DFT results

Formula & Symmetry & Functional & Result \\
\hline
triclinic C14H26N4O8S & P1 & r2SCAN + SOC & VB spin splitting 0.00 meV; spin splitting Δ_CB 0.00 meV \\
AsS2 & P21 & r2SCAN + SOC & VB spin splitting 0.00 meV; spin splitting Δ_CB 1 meV \\
orthorhombic CrMgN4Zn2 & Pmn21 & r2SCAN + SOC & VB spin splitting 0.00 meV; spin splitting Δ_CB 0.00 meV \\
cubic O12Sb5Y3 & I-43m & r2SCAN + SOC & VB spin splitting 0.00 meV; spin splitting Δ_CB 17 meV; spin-splitting coefficient α for conduction electrons 0.19 eV Å \\